When an In atom (bonded to 4 O at 2.01 to 2.18 Å; 2.4 Å from the defect's centre; 1.5 Å into the amorphous InGaZnO4 from the interface) at an O vacancy with added F (charge +1; 2.6 Å into the amorphous InGaZnO4 from the interface) in a stack of amorphous HfO2 on amorphous InGaZnO4 is calculated with HSE06 (remark: one small model of the interface; includes a wider rearrangement of the stack), the In IAO charge (ground state) is 1.17 e.
We ran HSE06 ΔSCF on r2SCAN geometries on an O atom (of a hydroxyl; neighbours Ga at 2.02 Å (which has 6 O), In at 2.23 Å (5 O), In at 2.48 Å (5 O); H at 0.981 Å; 0.98 Å from the defect) at interstitial H (charge +1; as a hydroxyl; nearest metals In at 2.3 Å, Ga at 2.4 Å, In at 2.5 Å, Ga at 2.6 Å and Ga at 2.9 Å) in amorphous form of InGaZnO₄ (remark: a learned potential made the glass; without the cell's charged background, about 0.2 eV higher per unit of positive charge) and found that its O 1s core-level binding energy shift relative to the O average in the defect-free film is 1.31 eV.
When the gas-phase dissociative electron attachment e⁻ + GeMe3(OMe) → GeMe2(OMe) + CH3⁻ is calculated with r2SCAN-D4//ωB97X-D3(BJ) (remark: not checked against measurements), the thermochemical reaction threshold ΔE(0 K) is 3.25 eV.
We ran ωB97M-V//ωB97X-D3(BJ) on the unimolecular gas-phase decomposition of IrCl(CO)₂ to IrCl(CO) + CO (remark: not checked against measurements; includes a large, rough spin-orbit shift) and found that its bond dissociation energy at 0 K is 2.24 eV.